Simulation summary

formula	symmetry	method	bulk modulus [GPa]
PtCuGa4	P4/mmm	GGA-PBEsol	109
rhombohedral Ca2Pd3Si	R-3m	PET-OMat-S (machine-learned potential)	90
monoclinic ordered In0.5Al0.5Se	C2/c	GGA-PBEsol	23
cubic SrSnBr6	Fm-3m	GGA-PBEsol	20